La2Pd5GaO2 in I4/mmm by r2SCAN -> bulk modulus B_0 99 GPa
HgIn4P5 in I-4 by r2SCAN+rVV10 -> bulk modulus B_0 68 GPa
PbSc2Te3Se in Pnma by r2SCAN -> bulk modulus B_0 42 GPa
Lu3O4F in C2/m by r2SCAN -> bulk modulus B_0 152 GPa
SrPd3Ag2 in P6/mmm by r2SCAN -> bulk modulus B_0 100 GPa
Ca4Mn3O3(BO3)3(CO3) in P63 by r2SCAN+U -> bulk modulus B_0 114 GPa
Ru5Si3 in P4/mmm by r2SCAN -> bulk modulus B_0 285 GPa
Pt2Te3 in P63/mmc by LDA -> bulk modulus B_0 83 GPa